Computed values

Rb₃CsSe₂ (P-4m2), using the CsRb₃S₂ cell parameters | DFT-PBEsol | calculated bandgap 1.84 eV
InSc₃N₄ (Pm-3m) | GW (G0W0@HSE06) | calculated bandgap 1.26 eV
TaWS₃Se (P3m1) | DFT-HSE06 | calculated bandgap 0.00 eV
Bi₂Ni (C2/m), +1.6% uniaxial deformation along [001] | HISS | calculated bandgap 0.00 eV